DFT results

Calculations on CH2F2 on clean Ir(111) (0.98 intact molecules per nm²) with vdW-DF2 (remark: the same calculation in r2SCAN+rVV10 missed its lab check) yield an E_ads (negative for stable adsorption) of -0.22 eV.

With rev-vdW-DF2, we obtain for BMe3 adsorbed on bare Ru(0001) (0.99 intact molecules per nm²) (remark: the same calculation in r2SCAN+rVV10 missed its lab check) an E_ads (negative for stable adsorption) of -1.12 eV.

Calculations on MoF6 adsorbed on Mo(110) precovered with 5.3 NH per nm² (1.12 nm² cell) with optB88-vdW//rev-vdW-DF2 (remark: the same calculation in rev-vdW-DF2 missed its lab check on clean surfaces; the layer rearranges into a higher form than its reference, and a lower one may exist) yield an adsorption energy (negative values indicate binding) of -2.80 eV and a change in E_ads with respect to the pristine surface (positive = less strongly bound) of 0.01 eV.

Calculations on 1,2,4-triazole adsorbed on Co(0001), with a full layer of H in fcc hollows (coverage 1.19 per nm², intact) with vdW-DF2 (remark: not checked against measurements) yield an E_ads (negative for stable adsorption) of -0.35 eV.

Calculations on N2 on Si-terminated HfSi(210) (b < c < a setting) with RPBE//rev-vdW-DF2 (remark: the same calculation in rev-vdW-DF2 missed its lab check) yield an adsorption energy (negative values indicate binding) of -0.35 eV and a formation energy relative to NH3(g) and H2(g) of 1.26 eV.

With rev-vdW-DF2//r2SCAN+rVV10, we obtain for AlMe3 adsorbed on GaN(10-10), with one OH on each top Ga and one H on each top N (coverage 1.01 per nm², intact) (remark: not checked against measurements; counts from the monomer, though the vapour can be largely dimers) an E_ads (negative for stable adsorption) of -1.29 eV.

With RPBE//rev-vdW-DF2, we obtain for HCl adsorbed on Rh(111) already carrying 7.9 CO adsorbates per square nanometre (in-plane cell area 1.01 nm²) (remark: the same calculation in rev-vdW-DF2 missed its lab check on clean surfaces) an adsorption energy (negative values indicate binding) of 0.53 eV and a change in E_ads with respect to the pristine surface (positive = less strongly bound) of 0.37 eV.

With r2SCAN+rVV10, we obtain for SbEt3 adsorbed on α-cristobalite SiO2(101) with 4.9 single silanols per nm² (coverage 0.61 per nm², intact) (remark: this method missed its lab check) an E_ads (negative for stable adsorption) of -0.67 eV.

With RPBE-D3//r2SCAN+rVV10, we obtain for Cl(ads) on bare GaP(110), atomic adsorption (adsorbate loading of 0.80 per nm²) (remark: the same calculation in r2SCAN+rVV10 missed its lab check) an E_ads (negative for stable adsorption) of -2.37 eV and an E(adsorbate/surface) − E(surface) − ½E(Cl2) of -1.07 eV.

With RPBE-D3//r2SCAN+rVV10, we obtain for Pt(MeCp)Me3 adsorbed on bare InP(110) (0.68 intact molecules per nm²) (remark: the same calculation in r2SCAN+rVV10 missed its lab check; partly dissociated, with a bond stretched by over 18%) an E_ads (negative for stable adsorption) of -1.12 eV.

Calculations on 1,2,4-triazole adsorbed on hydroxylated α-Al2O3(0001), with 15.3 bridging OH per nm² (coverage 0.73 per nm², intact) with r2SCAN+rVV10 (remark: not checked against measurements) yield an E_ads (negative for stable adsorption) of -0.85 eV.

Calculations on O3 on the fully Si–H terminated 4H-SiC(0001) surface (1.02 intact molecules per nm²) with ωB97M-V//r2SCAN+rVV10 (remark: not checked against measurements; at best metastable, as a reacted form is lower in r2SCAN+rVV10) yield an E_ads (negative for stable adsorption) of -0.15 eV.

With r2SCAN+rVV10//rev-vdW-DF2, we obtain for CH3NCH2* on Al/Rh-terminated RhAl(110) (remark: the same calculation in rev-vdW-DF2 missed its lab check) an adsorption energy (negative values indicate binding) of -1.48 eV and a ΔE_f (vs. CH4(g), NH3(g), H2(g)) of 2.01 eV.

Calculations on CoCp(CO)2 adsorbed on hydroxylated monoclinic HfO2(-111), with 2.3 terminal OH, 2.3 bridging OH and 2.3 H2O per nm² (0.76 intact molecules per nm²) with RPBE-D3//r2SCAN+rVV10 (remark: not checked against measurements) yield an E_ads (negative for stable adsorption) of -0.64 eV.

Calculations on HfCp(NMe2)3 adsorbed on hydroxylated anatase TiO2(001), with 4.7 terminal OH per nm² (0.78 intact molecules per nm²) with rev-vdW-DF2//r2SCAN+rVV10 (remark: not checked against measurements; the real surface's reconstruction is left out; at best metastable, as a reacted form is lower in r2SCAN+rVV10) yield an E_ads (negative for stable adsorption) of -0.63 eV.

With HSE06-D3//r2SCAN+rVV10, we obtain for HfCl4 on hydroxylated β-Ga2O3(010) with 5.8 nm⁻² terminal and 5.8 nm⁻² bridging OH (0.73 intact molecules per nm²) (remark: not checked against measurements) an E_ads (negative for stable adsorption) of -2.64 eV.

Calculations on the CH3Cl adsorbate on the Si termination of hexagonal MoSi2(10-11) with optB88-vdW//rev-vdW-DF2 (remark: the same calculation in rev-vdW-DF2 missed its lab check) yield an adsorption energy (negative values indicate binding) of -0.41 eV and a ΔE_f (vs. CH4(g), HCl(g), H2(g)) of 0.42 eV.

Calculations on the CO/Cu2O(111) adsorption system with a bare substrate (0.81 intact molecules per nm²) with RPBE-D3//r2SCAN+rVV10 (remark: distant slab atoms move, so it may depend on the cell's size; the surface is metastable, as it has a lower form) yield an E_ads (negative for stable adsorption) of -1.38 eV.

Calculations on AlMe2Cl adsorbed on bare Si(111), with adatoms and rest atoms (2×2) (0.65 intact molecules per nm²) with r2SCAN+rVV10 (remark: this method missed its lab check; partly dissociated, with a bond stretched by over 18%; counts from the monomer, though the vapour can be largely dimers; at best metastable, as a reacted form is lower in r2SCAN+rVV10) yield an E_ads (negative for stable adsorption) of -1.53 eV.

With r2SCAN+rVV10//rev-vdW-DF2, we obtain for AlClI2* on Al/Sc-terminated Al3Sc(111) (remark: the same calculation in rev-vdW-DF2 missed its lab check) an adsorption energy (negative values indicate binding) of -2.34 eV and a formation energy relative to Al(s), HCl(g), HI(g) and H2(g) of -5.26 eV.

With ωB97M-V//r2SCAN+rVV10, we obtain for H2* on bixbyite In2O3(111) fluorinated to 10.1 F per nm² (0.56 intact molecules per nm²) (remark: not checked against measurements; one of several forms of this termination) an E_ads (negative for stable adsorption) of -0.19 eV.

With rev-vdW-DF2, we obtain for Si-terminated IrSi(011) slab (axes b < a < c) carrying adsorbed PH3 (remark: this method missed its lab check) an adsorption energy (negative values indicate binding) of -1.24 eV.

Calculations on octafluorocyclobutane adsorbed on a free sheet of graphene (0.77 intact molecules per nm²) with RPBE-D3//r2SCAN+rVV10 (remark: not checked against measurements) yield an E_ads (negative for stable adsorption) of -0.21 eV.

With HSE06-D3//r2SCAN+rVV10, we obtain for AlEt3 adsorbed on hydroxylated rutile SnO2(110), with 4.7 terminal OH and 4.7 bridging OH per nm² (0.78 intact molecules per nm²) (remark: not checked against measurements; the gap nearly closes, so it's sensitive to the cell and method; depends on the slab's thickness; counts from the monomer, though the vapour can be largely dimers; at best metastable, as a reacted form is lower in r2SCAN+rVV10) an E_ads (negative for stable adsorption) of -1.52 eV.

Calculations on BuSH adsorbed on bare β-Mo2N(001) (0.69 intact molecules per nm²) with rev-vdW-DF2 (remark: the same calculation in r2SCAN+rVV10 missed its lab check; the surface is metastable, as it has a lower form; at best metastable, as a reacted form is lower in r2SCAN+rVV10) yield an E_ads (negative for stable adsorption) of -1.48 eV.

Calculations on CH3Cl adsorbate on NbSi2(10-12), Si-terminated with r2SCAN+rVV10//rev-vdW-DF2 (remark: the same calculation in rev-vdW-DF2 missed its lab check) yield an adsorption energy (negative values indicate binding) of -0.47 eV and a ΔE_f (vs. CH4(g), HCl(g), H2(g)) of 0.48 eV.

Calculations on surface-bound Al(N(CH3)2)Br2 on the (110) facet of gamma-phase TiAl terminated by aluminum atoms with RPBE//rev-vdW-DF2 (remark: the same calculation in rev-vdW-DF2 missed its lab check) yield an adsorption energy (negative values indicate binding) of -1.35 eV and a formation energy referenced to solid Al and gas-phase HBr, CH4, NH3 and H2 of -1.33 eV.

With rev-vdW-DF2//r2SCAN+rVV10, we obtain for iPrOH adsorbed on bare amorphous InGaZnO4 (0.86 intact molecules per nm²) (remark: not checked against measurements; one small patch, and a learned potential made the glass) an E_ads (negative for stable adsorption) of -1.60 eV.

With HSE06-D3//r2SCAN+rVV10, we obtain for SiH3(NMe2) adsorbed on Si0.5Ge0.5(100)-(2×1), with one Cl on each dimer atom (0.82 intact molecules per nm²) (remark: not checked against measurements; one random arrangement of the alloy) an E_ads (negative for stable adsorption) of -0.36 eV.

With vdW-DF2, we obtain for the Si2H6/TiN(100) adsorption system with a bare substrate (0.86 intact molecules per nm²) (remark: the same calculation in r2SCAN+rVV10 missed its lab check) an E_ads (negative for stable adsorption) of -0.29 eV.

Calculations on OH adsorbate on a fluorinated m-ZrO2(-111) slab, 18.0 F atoms/nm² (0.75 intact molecules per nm²) with ωB97M-V//r2SCAN+rVV10 (remark: not checked against measurements; the surface is metastable, as it has a lower form) yield an E_ads (negative for stable adsorption) of -0.69 eV.

Calculations on the NO/RuAl(110) adsorption system with a bare substrate (1.00 intact molecules per nm²) with r2SCAN+rVV10 (remark: this method missed its lab check; at best metastable, as a reacted form is lower in r2SCAN+rVV10) yield an E_ads (negative for stable adsorption) of -2.84 eV.